Calculated properties

[r2SCAN meta-GGA] intermetallic FeIrPt2 in Cmmm: size of the spin moment per iron atom with spin-orbit interaction included = 3.40 μ_B, size of the spin moment per iridium atom with spin-orbit interaction included = 0.38 μ_B, size of the spin moment per platinum atom with spin-orbit interaction included = 0.31 μ_B, net spin magnetic moment including spin–orbit interaction = 4.29 μB per formula unit